Calculated properties

When Cd2SnGeP4 [I-4] is calculated with strained cells' levels (r²SCAN, without spin-orbit coupling), the conduction-band deformation potential is 6.8 eV.
We ran r²SCAN on the ordered inverse spinel magnesium gallate (110) surface [P4122] and found that its specific surface energy is 1.35 J/m².
When Hf2ZrGeO8 [I-42m] is calculated with r²SCAN, the average volume per atom is 10.9 Å³/atom.
When GeSi2N4 [Cc] is calculated with HSE06, the a-axis lattice thermal conductivity at 300 K (BTE, HSE06) is 78.84 W m⁻¹ K⁻¹, the lattice thermal conductivity κb at 300 K from HSE06 BTE calculations is 69.74 W m⁻¹ K⁻¹, the c-axis lattice thermal conductivity at 300 K from the Boltzmann transport equation with HSE06 is 96.30 W m⁻¹ K⁻¹, the Λ50 at 300 K (phonon BTE, HSE06) is 633.8 nm, the mean lattice contribution to the thermal conductivity at 300 K with all elements monoisotopic (Boltzmann equation, HSE06) is 88.83 W m⁻¹ K⁻¹ and the four-phonon scattering fraction for heat-carrying phonons at 300 K (BTE, HSE06) is 2.0 %.
We ran r²SCAN on Tm15H4O15F11 [P3m1] and found that its average volume per atom is 12.2 Å³/atom.
When YZr2N3 [P-3m1] (spin-orbit: if heavy) is calculated with linear response in r²SCAN, the λep is 0.63.
We ran r²SCAN on the Pt5Si3 (111) surface [Pbam] (remark: perhaps lowered by a distortion) and found that its specific surface energy is 1.16 J/m².
We ran r²SCAN on KCuTe4 [P212121] and found that its average volume per atom is 33.1 Å³/atom.
When BaSrAg4 [P6/mmm] (spin-orbit: if heavy) is calculated with phonons alone in r²SCAN, at 300 K, the ρph(300 K) is 15.73 micro-ohm cm and the electron λ_mfp (300 K, r2SCAN, any SOC correction applied) is 13.7 nm.
We ran r²SCAN+U on LuCuO3 [Pbcm] and found that its bulk modulus is 153 GPa.
When Ca2Ir3In [R-3m] is calculated with r²SCAN, the bulk modulus is 137 GPa.
We ran HSE06 on TlBiPo2 [R-3m] and found that its computed smallest valence-to-conduction band separation at the same k-point is 0.19 eV.